Crystal	Space group	Method	Remark	Computed band gap [eV]
AmI₄La	C2/c, monoclinic	HSE06 hybrid DFT	-	0.6
Al₂Au₄Ba₃	C2/m, monoclinic	r2SCAN meta-GGA	-	0.0
Cs₃PuS₈Tb₃	R3̄m, rhombohedral	HSE06 hybrid DFT	4f levels left out	1.9
C₁₂H₂₂Co₅O₁₄	P1̄, triclinic	HSE06 hybrid DFT	-	4.7
GeRbSe₃Y	P2₁/m, monoclinic	HSE06 hybrid DFT	-	1.5
IrO₈Pb₂Tl	Cmmm, orthorhombic	HSE06 hybrid DFT	-	0.2
manganese sulphate	Pnma, orthorhombic	HSE06 hybrid DFT	-	5.8
Pt₃Ti	P6₃/mmc, hexagonal	r2SCAN meta-GGA	-	0.0
CeCs₂O₃	Cmc2₁, orthorhombic	r2SCAN meta-GGA	-	2.6
ThCr2Si2-type Co₂Se₂Tl	-	HSE06 hybrid DFT	-	0.9
Na5Co2S4Br	I4mm	HSE06 hybrid DFT	-	3.6
BaF₆Mo	P1̄, triclinic	HSE06 hybrid DFT	-	2.2
AlGa₂GeSr	Imm2, orthorhombic	r2SCAN meta-GGA	-	0.0
AlGaScZr	P2/m, monoclinic	r2SCAN meta-GGA	-	0.0
AgFO₉W₃	Cc, monoclinic	HSE06 hybrid DFT	-	2.9
terbium chromate(V)	I4₁22, tetragonal	HSE06 hybrid DFT	4f levels left out	2.0
Br₈FrIn₃	P3̄m1, trigonal	HSE06 hybrid DFT	-	2.7
AgCdF₄	I4/mcm, tetragonal	HSE06 hybrid DFT	-	3.1
Ba₄O₁₂Ru₃Y	Cm, monoclinic	HSE06 hybrid DFT	-	1.6
Ag₂La₃Ni₇	R3̄m, rhombohedral	r2SCAN meta-GGA	-	0.0
Cl₆PdU	C2/m, monoclinic	HSE06 hybrid DFT	-	1.8
As₂EuMgZn	P3m1, trigonal	HSE06 hybrid DFT	-	0.9
Cs₃Hf₂P₅S₁₈	Cc, monoclinic	HSE06 hybrid DFT	-	3.2
Ba₂O₅RbTa	Immm, orthorhombic	HSE06 hybrid DFT	-	4.8